Within transition-state theory on r2SCAN+rVV10, the reaction [C6H3N3]H* + RuO4 → [C6H3N3]ORuO2(OH)* at a full inhibitor layer of benzotriazole (bound by benzotriazole + NH2* → C6H4N3* + NH3; 3.4 per nm²) on amorphous Si3N4, surface groups: 4.3 NH2/nm² + 4.3 NH/nm² (1.16 nm² surface unit cell, gas-phase pressure of 10 Pa) (remark: not checked against measurements; its edge-sharing tetrahedra may be unusually reactive; one patch of a glass that a learned potential made; the slab has a lower form; with estimated vibrations) is found to have a log₁₀ of the net reaction rate per surface site (s⁻¹) at 150 °C, side reactions ignored of -3.2, a log₁₀ of the net reaction rate per surface site (s⁻¹) at 250 °C, side reactions ignored of -2.5 and a log₁₀ of the net reaction rate per surface site (s⁻¹) at 350 °C, side reactions ignored of -2.0.